Simulation summary

Within LAK ΔSCF on r²SCAN geometries, an O atom (of a hydroxyl; neighbours In at 2.11 Å (which has 5 O), In at 2.25 Å (4 O), In at 2.46 Å (5 O); H at 1.027 Å; 1.03 Å from the defect) at interstitial H (charge -1; as a hydroxyl; nearest metals In at 2.5 Å, In at 2.7 Å, In at 2.8 Å, In at 2.9 Å and In at 2.9 Å) in amorphous In2O3 (remark: a learned potential made the glass; it may ionize in a larger cell; metals trap two of the electrons, and in HSE06 such forms are almost never as stable as charge +1; includes a lasting rearrangement of the glass; without the cell's charged background, about 0.2 eV higher per unit of positive charge) is found to have an O 1s core-level binding energy shift relative to the O average in the defect-free film of 0.69 eV.

A vacancy–silicon defect pair (V_O–Si_Y) in cubic yttrium oxide (charge +3, on the Y site with 6 O at 2.25 to 2.33 Å, atom: Si with 4 O at 1.67 to 1.69 Å, part of the defect) was studied in PBEsol ΔSCF on r²SCAN geometries (remark: such values missed their lab check; the frozen core may make Si's shifts 10 to 20% too large), where its Si 2p XPS chemical shift vs. Si on the Y site (q = +1) equals 0.45 eV.

Within HSE06 on r²SCAN geometries, an O atom (bonded to 1 In, 1 Ga and 2 Zn at 1.80 to 2.16 Å) in melt-quenched amorphous InGaZnO4 (quench rate 3 K/ps) (defect-free, melt-quenched sample 6) (remark: such values missed their lab check; a learned potential made the glass) is found to have a ¹⁷O QCC (C_Q) of -2.40 MHz.

Within ωB97M-V//PBE0-D3(BJ), the gas-phase reaction HfCl3(NHtBu) → HfCl3(NH2) + Me2C=CH2 (remark: not checked against measurements) is found to have a ΔG (298 K, 1 bar) of 17 kJ mol⁻¹ and a ΔG (500 K, 1 bar) of -24 kJ mol⁻¹.

Within RPBE//rev-vdW-DF2, the reaction CH3CH2OH* → CH2CH2OH* + H* on Ru(0001) precovered with 1.3 dmpd per nm² (1.59 nm² cell, dmpd: 2,4-dimethylpentadienyl) (remark: not checked against measurements) is found to have a reaction energy relative to isolated adsorbed species, without coadsorbate interactions of 0.19 eV.

the reaction [CH3][N]1[SiH]2[N]([CH3])[C]12[CH3]* → [CH3][N]1[Si]2[N]([CH3])[C]12[CH3]* + H* on Ni(111) was studied in rev-vdW-DF2 (remark: it probably has a faster way to split), where its silicon-hydrogen distance in the activated complex (bond being broken) equals 1.99 angstrom, its rigid-slab imaginary frequency at the first-order saddle point, given as a positive number equals 428 1/cm and its net atomic Bader charges summed over the adsorbate in the transition state equals 0.66 e.

interstitial H in amorphous In-Nb oxide (In:Nb = 5:1) (mean over sites) was studied in HSE06 hybrid DFT (remark: a learned potential made the glass; probably too shallow; leaves out levels buried in the valence band, so may be too shallow), where its occupied KS level of H measured from the conduction-band minimum, q = -1 equals -2.38 eV.

A zinc–nitrogen defect pair (Zn_Al–N_O) in α-alumina (R-3c) (charge +1, spin 1/2, about C1 symmetry, nucleus: Al with 6 O at 1.83 to 1.99 Å, 2.87 Å from the atom with the most spin) was studied in r²SCAN on HSE06 geometries (remark: this charge is never the stable one; the isotropic part lacks core polarization), where its ²⁷Al isotropic hyperfine coupling constant equals 14.6 MHz and its ²⁷Al anisotropic hyperfine constant b (A∥ = a + 2b) equals 2.04 MHz.

the Au(111) surface carrying 27.5 adsorbed oxygen atoms per nm², with no termination before adsorption (lateral cell area of 0.87 nm²) was studied in r²SCAN+rVV10 (remark: a rebuilt layer, which a real surface needn't reach; from a provisional projection), where its average O-Au ICOHP for added O bonded to 3 Au (at least one of them more than 0.6 Å above the O) equals -2.93 eV and its O–Au bond order ⟨ICOBI⟩ for added O with 3-fold Au coordination and at least one bonded Au more than 0.6 Å above it equals 0.39.

the gas-phase dissociative ionization e⁻ + LaCl2(NiPr2) → LaCl(NiPr2) + Cl⁺ + 2 e⁻ was studied in B2GP-PLYP-D3(BJ)//ωB97X-D3(BJ) (remark: not checked against measurements), where its thermochemical threshold Eth(0 K) equals 18.26 eV.

Mn on Si's site in diamond cubic Si (Fd-3m) (charge +1, 2 unpaired electrons, no free-carrier scattering) was studied in HSE06 (partly with r²SCAN force constants) + T-matrix and Boltzmann transport (remark: the same calculation in r2SCAN missed its lab check on dopants that give free carriers; leaves out scattering by the defect's spin or reorientation; from a small supercell, whose images affect the defect strongly), where its defect concentration nd that lowers κL by 10% at 300 K equals 3.6e+18 cm⁻³ and its defect concentration nd that lowers κL by 50% at 300 K equals 7e+19 cm⁻³.

the gas-phase oxidative addition Ir(C2H4)(acac) + CH3CH2I → Ir(C2H4)(C2H5)(acac)I (acac: acetylacetonate) was studied in ωB97M-V//ωB97X-D3(BJ), where its quantum tunnelling correction factor at 100 °C from the Eckart model for the highest transition state equals 1, its quantum tunnelling correction factor at 200 °C from the Eckart model for the highest transition state equals 1, its quantum tunnelling correction factor at 300 °C from the Eckart model for the highest transition state equals 1 and its quantum tunnelling correction factor at 400 °C from the Eckart model for the highest transition state equals 1.